First-principles data

| crystal | system | functional | result |
|---|---|---|---|
| gaseous RhCp(CO)2⁻ | doublet, anion of: dicarbonyl(cyclopentadienyl)rhodium | ωB97X-D3(BJ) | length of the shortest bond between central Rh and ligand C 1.847 Å; longest center-to-ligand Rh–C distance 2.578 Å; C-Rh-C bond angle 95 degrees; C-Rh-Cp angle (min.) 132 degrees; greatest angle between the Rh–C and Rh–Cp vectors 133 degrees |
| gaseous Rh(allyl)(CO)2⁺ | doublet, cation of: (allyl)dicarbonylrhodium | ωB97X-D3(BJ) | length of the shortest bond between central Rh and ligand C 2.013 Å; longest center-to-ligand Rh–C distance 2.184 Å; C-Rh-C bond angle 100 degrees; C-Rh-allyl angle 130 degrees |
| gaseous Rh(C5Me5)(CO)⁺ | doublet, cation of: carbonyl(pentamethylcyclopentadienyl)rhodium | ωB97X-D3(BJ) | length of the shortest bond between central Rh and ligand C 1.954 Å; longest center-to-ligand Rh–C distance 2.243 Å; C-Rh-C5Me5 angle 131 degrees |
| gaseous RhCp(CO)(SMe2)⁻ | doublet, anion of: carbonyl(cyclopentadienyl)(dimethyl sulfide)rhodium | ωB97X-D3(BJ) | length of the shortest bond between central Rh and ligand C 1.808 Å; longest center-to-ligand Rh–C distance 2.723 Å; rhodium–sulfur distance 2.382 Å; ∠(C–Rh–Cp_cent) 148 degrees; carbon–rhodium–sulfur angle 95 degrees; ∠Cp–Rh–S 117 degrees |
| gaseous RhCp(OH2) | name: aqua(cyclopentadienyl)rhodium | ωB97X-D3(BJ) | length of the shortest bond between central Rh and ligand C 2.211 Å; longest center-to-ligand Rh–C distance 2.326 Å; rhodium–oxygen distance 2.280 Å; ∠Cp–Rh–O 149 degrees |
| gaseous RhCp(CO)(NCMe)⁺ | doublet, cation of: (acetonitrile)(carbonyl)(cyclopentadienyl)rhodium | ωB97X-D3(BJ) | length of the shortest bond between central Rh and ligand C 1.941 Å; longest center-to-ligand Rh–C distance 2.241 Å; rhodium–nitrogen distance 2.059 Å; ∠(C–Rh–Cp_cent) 130 degrees; carbon–rhodium–nitrogen angle 96 degrees; ∠Cp–Rh–N 134 degrees |